Simulation summary

orthorhombic Ti₂AgAu (Pmma, orthorhombic) by r2SCAN -> intraband plasma frequency 3.27 eV, √⟨v_F²⟩ 3.59 ×10⁵ m/s, figure of merit ρ_0λ 17.9 ×10⁻¹⁶ Ω m², ω_p,min 2.52 eV, largest principal plasma frequency 3.91 eV, ρλ product along the best axis 13.3 ×10⁻¹⁶ Ω m²